Calculated properties

According to r2SCAN+rVV10, Na3Ce2ThTe6 in C2/m has a volume of 33.1 Å³ per atom.